Computed values

Compound, Case, Functional, Remark, Result
(101) face of alpha-cristobalite SiO2 carrying 4.9 hydroxyls per square nanometre as single silanols, "C atom (in C2H5S; bonded to 2 H, C and S) of the adsorbed product of the step OH* + EtSH → SEt* + H2O, adsorbate coverage of 0.61 per nm²", PBEsol ΔSCF on r2SCAN+rVV10 geometries, "its lab check passed, but had no case like this; the product may have lower forms", "C 1s binding energy (referenced to the vacuum level of the adsorbate-free surface, calibrated to one measured line) 291.23 eV"
pristine molybdenum (110) substrate, "C atom (bonded to 3 H and C) of intact adsorbed MeCHO, adsorbate coverage of 0.89 per nm²", RPBE ΔSCF on r2SCAN+rVV10 geometries, -, Fermi-referenced C 1s XPS binding energy calibrated to a single measured peak 284.73 eV
Ru(0001)-(2×2) with 0.25 ML of O in hcp sites, "C atom (in C5H5; bonded to H and 2 C, and to Ru of the surface; C-C 1.42 to 1.46 Å, C-surface Ru 2.40 Å; one of 2 alike) of the adsorbed product of the step RuCp2 → Ru(C5H5)* + C5H5*, adsorbate coverage of 0.99 per nm²", r2SCAN ΔSCF on r2SCAN+rVV10 geometries, "its lab check passed, but had no case like this; the product may have lower forms", Fermi-referenced C 1s XPS binding energy calibrated to a single measured peak 284.31 eV
bare α-Al2O3(0001), "C atom (in C9H24HfN3; bonded to 2 H, N and C; C-N 1.49 Å, C-C 1.52 Å; one of 2 alike) of the adsorbed product of the step Hf(NEtMe)4 → Hf(NEtMe)3* + NEtMe*, coverage 0.73 per nm²", PBEsol ΔSCF on r2SCAN+rVV10 geometries, "its lab check passed, but had no case like this; the product may have lower forms", "C 1s binding energy (referenced to the vacuum level of the adsorbate-free surface, calibrated to one measured line) 290.77 eV"